First-principles data

crystal	symmetry	system	functional	remark	result
AuCl6Cu	R-3	-	r²SCAN	without LO-TO splitting	highest-frequency Γ mode without LO–TO splitting 299 cm-1
gamma′-AlNi3	Pm-3m	uniaxial [001] strain of -1%	r²SCAN	-	lowest optical phonon frequency at Γ (imaginary shown as negative) 217.6 cm-1